Computed values

| Formula | Symmetry | Case | Functional | Remark | Result |
|---|---|---|---|---|---|
| reaction MoH2Cp2* → MoH2(Cp)* + (Cp)* on Mo(110) precovered with 1.1 (Cp) per nm² | - | supercell area of 1.75 nm² | harmonic transition-state theory on rev-vdW-DF2 | this method missed its lab check on clean surfaces' barriers; an adsorbate's ring lies on the surface, and has nearly left its metal; it may split as it lands; may be too fast, as any rise to the separated fragments isn't counted | decadic logarithm of the forward rate coefficient in s⁻¹ at 200 °C 10.8; decadic logarithm of the forward rate coefficient in s⁻¹ at 300 °C 11.2; decadic logarithm of the forward rate coefficient in s⁻¹ at 400 °C 11.5 |
| an extra Ag atom in phosphosilicate glass with one P to eight Si | - | charge +1, Fermi level at mid-gap, mean over cells' lowest sites | r2SCAN+rVV10 on r2SCAN geometries | not checked against measurements; the glass is a bond-switching model | heat of solution relative to bulk Ag 1.20 eV; insertion energy relative to an isolated Ag atom -1.97 eV |
| near-interfacial C_i defect in an a-Al2O3/a-InGa3Zn2O8 stack | - | 0.8 Å into the amorphous InGa3Zn2O8 from interface 2, bonded to 1 Ga + 2 O at charge +2, bonded to 1 Ga + 1 In + 1 O at charge 0 | TASK | one site in one model; includes a wider rearrangement of the stack; the same calculation in HSE06 missed its lab check | Hubbard U of the defect level, U_eff, with q = +1 as the middle charge state -0.75 eV |
| amorphous In-Zn oxide (In:Zn = 1:2) | - | O atom (bonded to 4 Zn; 3.71 Å from the defect) at interstitial H (charge -1; as a hydroxyl; nearest metals Zn at 2.5 Å, Zn at 2.7 Å, In at 2.8 Å, Zn at 2.8 Å and In at 3.1 Å) | r2SCAN meta-GGA | such values missed their lab check; a learned potential made the glass; it may ionize in a larger cell; metals trap two of the electrons, and in HSE06 such forms are almost never as stable as charge +1; includes a lasting rearrangement of the glass | ¹⁷O QCC (C_Q) -1.16 MHz; asymmetry ηQ of the quadrupole coupling tensor 0.82 |
| monolayer MoS2 with 1.4 × 10¹⁴ cm⁻² of its sulfur atoms replaced by fluorine | - | reaction S(surface) + 1/2 F2(g) → F(surface) + 1/2 S2(g), 1.40 nm² supercell | HSE06//r2SCAN+rVV10 | not checked against measurements | mean ΔE_rxn from zero up to this coverage 0.17 eV |
| AlCl3 adsorbed on Al/Ru-terminated RuAl(110) | - | - | rev-vdW-DF2 | this method missed its lab check | adsorption energy, with more negative values meaning stronger binding -2.30 eV; formation energy w.r.t. Al(s) + HCl(g) + H2(g) -5.30 eV |
| the transition state of the gas-phase abstraction Ti(CH3CH(CH3)O)4 + H → Ti(CH3CH(CH3)O)3(CH3C(CH3)O) + H2 | - | doublet path | ωB97X-D3(BJ) | - | magnitude of ν_imag 854 cm^-1; net Hirshfeld charge on the first reactant moiety 0.03 e; sum of atomic spin populations over the first reactant 0.46 |
| Ge1 Lu1 Pd1 | Imm2, no. 44 | r2SCAN-relaxed structure, a < c < b | GGA-PBEsol | - | average Fermi velocity 4.67 ×10⁵ m/s |
| bare (111)-oriented rhodium surface | - | Cl atom (bonded to 3 Rh of the surface) of the adsorbed product of the step WCl5 → WCl4* + Cl*, surface coverage 1.01 nm⁻² | RPBE ΔSCF on r2SCAN+rVV10 geometries | its lab check passed, but had no case like this; the product may have lower forms | EB(Cl 2p3/2) (EF = 0, calibrated to one experimental line) 198.61 eV |
| Al(CH3CH(CH2)CH3)3F(a) → Al(CH3CH(CH2)CH3)2F(a) + CH3CH(CH2)CH3(a) on Al-terminated D0_23-type ZrAl3(110) | - | - | rev-vdW-DF2 | this method puts whole depositions too far uphill | ΔE of reaction with adsorbates at infinite separation -0.32 eV |
| SiH2I2(ad) → SiHI2(ad) + H(ad) on Co/Si-terminated CoSi(100) precovered with CO at 3.4 × 10¹⁴ cm⁻² | - | supercell area of 1.17 nm² | r2SCAN+rVV10//rev-vdW-DF2 | not checked against measurements; an adsorbed state may be short-lived; the slab's lower magnetic state isn't used | ΔE of reaction with adsorbates at infinite separation -0.02 eV |
| amorphous Al2O3 on amorphous SiO2 | - | O vacancy with added H (charge -1; 1.4 Å into the amorphous Al2O3 from the interface; nearest its centre are H at 0.0 Å, Al at 1.7 Å and Al at 1.7 Å) in a stack | PBEsol on HSE06 geometries | atoms' shifts narrowly missed their lab check; one small model of the interface; includes a wider rearrangement of the stack | defect-induced initial-state Al 2p binding-energy shift for one atom 1.7 Å from the defect center (lower-valued of 2 site types at that distance) -0.26 eV; initial-state ΔBE(Al 2p) due to the defect (single atom, higher ΔBE of 2 site types 1.7 Å from defect center) 0.20 eV; defect-induced initial-state O 1s core-level shift for one atom 2.3 Å from the defect center 1.61 eV; defect-induced initial-state O 1s core-level shift for one atom 2.4 Å from the defect center -0.48 eV; mean defect-induced chemical shift of the oxygen 1s binding energy (initial state, 2 atoms, lower-valued of 2 environments at 2.5 Å from the defect centre) 0.06 eV; initial-state ΔBE(O 1s) due to the defect (single atom, higher ΔBE of 2 site types 2.5 Å from defect center) 0.24 eV |
| In-Ga-O in the amorphous phase (In:Ga at. ratio 1:5) | - | O atom (bonded to 3 Ga; 3.80 Å from the defect) at an O vacancy (charge 0; the missing O was bonded to 3 Ga; nearest metals Ga at 1.5 Å, Ga at 1.7 Å, Ga at 1.9 Å, Ga at 3.6 Å and Ga at 3.6 Å) | LAK on r2SCAN geometries | such values missed their lab check; a learned potential made the glass | ¹⁷O QCC (C_Q) 4.80 MHz |
| Co | P63/mmc, no. 194 | stretched along [10-10], otherwise unconstrained | GGA-PBEsol | this method missed its lab check; in PBEsol an instability sets in before the peak | ideal tensile strength (first maximum of the true stress) 31.5 GPa; theoretical strength as a fraction of the modulus of elasticity E 0.099 |
| polar o-ZrO2 co-doped on the cation sublattice with Sc (12.5%) and Mo (6.25%) | - | fully relaxed Zr26Sc4Mo2O64 supercell, one special quasi-random structure | DFT-LDA | not checked against measurements | a-axis lattice parameter 5.204 angstrom; b-axis lattice constant 4.995 angstrom; c-axis lattice constant 5.015 angstrom |
| clean C54 TiSi2(001) surface | - | surface Si atom (bonded to 3 Ti, and to O of the adsorbate; 0.1 Å above the adsorbate-free surface's top heavy atom) beside reacted SO2 (split into 2 × O (on Si and Ti) and S (on Si and Ti)), surface coverage 0.64 nm⁻² | PBEsol ΔSCF on r2SCAN+rVV10 geometries | its lab check passed, but had no case like this; the thin slab distorts; the surface is metastable, as it has a lower form; other products may be lower | EB(Si 2p3/2) (EF = 0, calibrated to one experimental line) 100.12 eV; XPS chemical shift of Si 2p3/2 from the substrate component 0.96 eV |
| bare (111)-oriented platinum surface | - | ordered monolayer of the alkyne C10H18 (R-C≡CH → RCC* + ½ H2, R = octyl), 5 × 10¹⁴ molecules/cm², 1 per cell | rev-vdW-DF2 | - | count of tail torsion angles in the gauche state 0 per cell; average number of bonds to the surface 5 per molecule; average C(molecule)–Pt(surface) bond distance 2.07 angstrom |
| one Sb atom on free-standing monolayer GaS with one S vacancy in the upper face | - | - | r2SCAN+rVV10 | this method missed its lab check; may not be converged | ΔE at the most stable site vs. bulk Sb -0.17 eV |
| Ge | - | V_Ge–Ga_Ge center, at the measured lattice, charge -2, spin 1/2, about Cs symmetry, nucleus: Ge with 4 Ge at 2.45 to 2.47 Å, 4.3 Å from the atom with the most spin, mean of 2 alike | HSE06 hybrid DFT | probably depends on the cell's size; sensitive to the k-mesh | site spin magnetisation (Voronoi-cell integration) 0.034 electrons; local s-channel spin population (PAW-sphere projection) 0.002 electrons; p-orbital spin population in the atom's PAW sphere 0.019 electrons; d contribution to the site's PAW-sphere spin magnetisation 0.001 electrons |
| ZrCl4 adsorbed on bare α-Al2O3(1-102) | - | coverage 0.82 per nm², intact | r2SCAN+rVV10 | - | distortion energy of the surface on adsorption 1.79 eV; adsorbate contribution to the deformation energy 2.14 eV; adsorbate-surface interaction energy relative to the deformed fragments -7.58 eV; nonlocal vdW term of the adsorption energy -0.61 eV; ΔZPVE upon adsorption 0.05 eV; highest harmonic wavenumber of the adsorbate 395 cm^-1 |
| Cd1 Mg3 Te4 | P-43m, no. 215 | O_Te defect, ordered phase of the alloy | r2SCAN+rVV10 with HSE06 band edges | may be too deep; a charge may not be stable; such peaks were too low in GaN | luminescence peak if a centre of charge -1 captures a hole radiatively 1.82 eV |
| low-cristobalite SiO2 (101) facet terminated by single silanols at 4.9/nm² | - | intact adsorbed AsEt3, surface coverage 0.61 nm⁻² | r2SCAN on r2SCAN+rVV10 geometries | - | vacuum-level shift upon adsorption (vs. the adsorbate-free surface) -0.42 eV |
| adsorbate-free wurtzite-structure ZnO(10-10) | - | ordered monolayer of the amine C6H7N (R-NH2 → RNH2*, R = phenyl) | r2SCAN+rVV10 on rev-vdW-DF2 geometries | this kind of calculation missed its lab check | coverage Γ of lowest E per molecule (tested at 2.39, 2.98 and 3.98) 2.39 molecules/nm² |
| amorphous In-Zn oxide (In:Zn = 1:1) | - | Zn atom (bonded to 4 O; 3.84 Å from the defect) at an O vacancy with one H 3.6 Å away (charge -1; as H on metal; the missing O was bonded to 1 In and 3 Zn; the metals nearest to the vacant site are In at 2.0 Å, Zn at 2.1 Å, In at 2.4 Å, In at 2.6 Å and Zn at 3.1 Å) | HSE06 on r2SCAN geometries | such values missed their lab check; a learned potential made the glass; it may ionize in a larger cell; metals trap two of the electrons, and in HSE06 such forms are almost never as stable as charge +1 | ⁶⁷Zn NMR quadrupolar coupling parameter C_Q 19.3 MHz |